We ran Boltzmann transport at a constant relaxation time (r2SCAN's bands fitted to HSE06's, with spin-orbit coupling) on monoclinic K2PbIn2O6 [C2/m] (temperature: 900, bands: hse06, doping: 19) and found that its Seebeck coefficient with 10¹⁹ holes per cm³ at 900 K from the bands alone is 707 μV/K, its conductivity mass with 10¹⁹ holes per cm³ at 900 K is 5.53 mₑ, its complexity factor with 10¹⁹ holes per cm³ at 900 K is 1.8, its peak power factor with holes at 900 K for 10 fs is 47.5 μW/(cm K²), its peak power factor with holes at 900 K for 10 fs along the best axis is 68.1 μW/(cm K²) and its ratio of the best axis's peak power factor with holes at 900 K to the worst axis's at that doping is 9.1.